r2SCAN meta-GGA predicts that an In atom (neighbours O at 2.01, 2.04, 2.11 and 2.12 Å; nearest metal Ga at 3.05 Å; 2.68 Å from the defect) at an O vacancy (charge +1; the missing O was bonded to 1 In, 2 Ga and 1 Zn; nearest metals Ga at 1.8 Å, Ga at 1.9 Å, In at 2.7 Å, Zn at 2.9 Å and Zn at 3.7 Å) in low-density amorphous structure of InGaZnO₄ at 5.24 grams per cubic centimetre (remark: a learned potential made the glass; this form is never the stable one in HSE06) has a l = 0 component of the spin population in the atom's PAW augmentation sphere of -0.002 electrons, an α minus β p-electron population in the atom's PAW sphere of -0.002 electrons and a spin-up minus spin-down d occupation in the atom's PAW sphere of 0.002 electrons.